Calculated properties

bare Ru(0001), surface Ru atom (bonded to 9 Ru, and to Ru of the adsorbate; level with the adsorbate-free surface's top heavy atom; one of 2 alike) beside intact adsorbed RuCp2, coverage 0.99 per nm² | RPBE ΔSCF on r2SCAN+rVV10 geometries (remark: its lab check passed, but had no case like this; partly dissociated, with a bond stretched by over 18%) | Ru 3d5/2 binding energy (referenced to the Fermi level, calibrated to one measured line): 279.75 eV | ΔE_B(Ru 3d5/2) relative to the substrate line: -0.25 eV